DFT results

Crystal & Space group & Theory & Remark & Highest-frequency Γ mode without LO–TO splitting [1/cm] \\
\hline
Ga₅As₄Sb & Imm2 & PET-OMat-S (machine-learned potential) & without LO-TO splitting & 249 \\